| Formula | Symmetry | Case | Theory | E_ads(H2O) on a metal or metalloid ion [eV] | E_ads(NH3) on a metal or metalloid ion [eV] | Adsorption energy difference (H2O minus NH3) at a metal or metalloid cation site [eV] |
|---|---|---|---|---|---|---|
| CaAgAsO4(201) | Pnma, no. 62 | on: cation | r2SCAN | -1.04 | -0.98 | -0.06 |